Calculated properties

V4AgTe8 (I-4m2), Se-on-Te substitution (4-fold site), 1/16 substitution by DFT (PBEsol) -> substitution energy E_sub -0.31 eV
La3RhAl3Sn2 (P31m), Sb-on-Sn substitution, 1/6 substitution by DFT (PBEsol) -> substitution energy E_sub -0.40 eV